Crystal, Space group, Case, Method, Result
hafnium vanadium oxide HfVO4, "P-421m, No. 113", -, TPSS, density of states N(E) averaged over approximately E_F ± 0.4 eV 0.348 states/eV per atom; spin polarization near the Fermi level 99.74 %; maximum local spin moment 1.018 μB
intermetallic Hf4Ta4MnRu7, "P-43m, No. 215", -, DFT-HSE06, density of states N(E) averaged over approximately E_F ± 0.4 eV 0.447 states/eV per atom
zirconium tantalum nickel silicide Zr2TaNi4Si4, "Imm2, No. 44", -, DFT-PBEsol, density of states N(E) averaged over approximately E_F ± 0.4 eV 0.486 states/eV per atom
Ti2Co3NiAl10, Amm2, +1.6% uniaxial strain along [010], DFT-HSE06, density of states N(E) averaged over approximately E_F ± 0.4 eV 0.294 states/eV per atom; E_strain 2.864 meV atom⁻¹; σ_uniaxial (tensile > 0) 4.079 GPa
CrMnSb2O8, Cmmm, +0.75% shear strain between [010] and [100], optPBE-vdW, density of states N(E) averaged over approximately E_F ± 0.4 eV 0.192 states/eV per atom; spin polarization near the Fermi level 55.71 %; maximum local spin moment 3.510 μB
intermetallic Au9CuAg2, "Cmmm, No. 65", at 4 GPa, vdW-DF-C09, density of states N(E) averaged over approximately E_F ± 0.4 eV 0.263 states/eV per atom
iron tin lead oxide FeSnPb2O6, "R3, No. 146", -, r2SCAN+rVV10, density of states N(E) averaged over approximately E_F ± 0.4 eV 0.214 states/eV per atom; spin polarization near the Fermi level 98.81 %; maximum local spin moment 3.458 μB
intermetallic Sc2Mn3Fe, "P63/mmc, No. 194", -, DFT-HSE06, density of states N(E) averaged over approximately E_F ± 0.4 eV 0.706 states/eV per atom; spin polarization near the Fermi level -38.55 %; maximum local spin moment 4.128 μB